Q: What does r2SCAN meta-GGA give for KO12P4Pr (P2_1)?
A: The K0 is 47 GPa.

Task: estimate the r2SCAN meta-GGA result for SrAg2TiS4 (I222).
Answer: K0 46 GPa

Task: estimate the r2SCAN meta-GGA result for Ni3Cu (C2/m).
Answer: K0 204 GPa

Q: What does r2SCAN meta-GGA give for AuLi2Tl (F-43m)?
A: The K0 is 54 GPa.